DFT results

clean (110) facet of Mo, reaction MoO2Cl2 → MoO2Cl* + Cl* at a full inhibitor layer of hexamethyldisilazane (bound by SiMe3(NHSiMe3) → SiC3H10N* + SiC3H9*; 1.3 per nm²), less one molecule per cell,, supercell area of 1.54 nm² by rev-vdW-DF2//r2SCAN+rVV10 (remark: not checked against measurements) => E(adsorbed products) − E(separated reactants) -5.09 eV